The (211) surface of MgHgSn2P4 (space group I-4) was studied in r²SCAN+rVV10, where its surface energy equals 0.80 J/m2. The (010) surface plane of Pd$_{2}$Au$_{5}$ (space group No. 15) was studied in r2SCAN meta-GGA, where its surface energy equals 1.10 J/m2. The (010) surface of CuBeGaSe3 (space group Cc) was studied in r²SCAN+rVV10, where its surface energy equals 0.61 J/m2. The (0001) surface plane of Li$_{3}$FeSi$_{2}$O$_{7}$ (space group No. 173) was studied in r2SCAN meta-GGA (remark: may be polar), where its surface energy equals 1.22 J/m2. Within r²SCAN+rVV10, the (010) surface plane of Al$_{2}$SnO$_{4}$ (space group No. 40) is found to have a surface energy of 1.20 J/m2. Within r2SCAN meta-GGA, the (0001) surface plane of LiBeSb (space group No. 186) is found to have a surface energy of 0.52 J/m2. Within r2SCAN meta-GGA, the (30$\bar{3}$1) surface plane of WC-type MoC is found to have a surface energy of 3.48 J/m2. Within r2SCAN meta-GGA, the (100) surface plane of Ni$_{3}$Cu (space group No. 221) is found to have a surface energy of 2.32 J/m2. Within r2SCAN meta-GGA, the (21$\bar{3}$1) surface plane of LiCa$_{3}$RuO$_{6}$ (space group No. 167) (remark: may be polar) is found to have a surface energy of 1.33 J/m2. The (10$\bar{1}$) surface plane of Hf$_{3}$CuSi$_{3}$ (space group No. 12) was studied in r2SCAN meta-GGA, where its surface energy equals 2.16 J/m2. Within r2SCAN meta-GGA, the (110) surface plane of Rb$_{3}$AuSn$_{4}$ (space group No. 59) (remark: may be polar) is found to have a surface energy of 0.25 J/m2. Within r2SCAN meta-GGA, the (10$\bar{1}$3) surface plane of Pt$_{3}$In$_{2}$ (space group No. 194) is found to have a surface energy of 1.31 J/m2. The (011) surface plane of CdVO$_{3}$ (space group No. 62) was studied in r2SCAN meta-GGA, where its surface energy equals 0.76 J/m2. Within r2SCAN meta-GGA, the (101) surface plane of MoZnAl$_{2}$ (space group No. 119) is found to have a surface energy of 2.25 J/m2. The (111) surface plane of La$_{2}$NiGa (space group No. 38) (no spin) was studied in r²SCAN+rVV10, where its surface energy equals 1.03 J/m2. The (0001) surface of ZrTi2 (space group P6/mmm) was studied in r2SCAN meta-GGA, where its surface energy equals 1.97 J/m2. Within r²SCAN+rVV10, the (310) surface plane of Pb$_{2}$TeO$_{5}$ (space group No. 15) (remark: perhaps lowered by a distortion) is found to have a surface energy of 0.68 J/m2. The (112) surface plane of Ru$_{3}$PdGa$_{4}$ (space group No. 47) was studied in r2SCAN meta-GGA, where its surface energy equals 1.74 J/m2. The (110) surface of BeAl2SiN4 (space group I-42m) was studied in r2SCAN meta-GGA, where its surface energy equals 2.55 J/m2. Within r2SCAN meta-GGA, the (0001) surface of RbAlP (space group P-3m1) is found to have a surface energy of 0.17 J/m2. Within r2SCAN meta-GGA, the (011) surface plane of ZrMnSi$_{2}$ (space group No. 55) is found to have a surface energy of 2.14 J/m2. The (111) surface plane of BaSn$_{3}$S$_{4}$ (space group No. 6) was studied in r2SCAN meta-GGA, where its surface energy equals 0.31 J/m2. Within r2SCAN meta-GGA, the (103) surface plane of Th$_{2}$N$_{2}$Te (space group No. 139) is found to have a surface energy of 0.88 J/m2. Within r2SCAN meta-GGA, the (10$\bar{1}$4) surface plane of ilmenite-type NiTiO$_{3}$ is found to have a surface energy of 1.10 J/m2.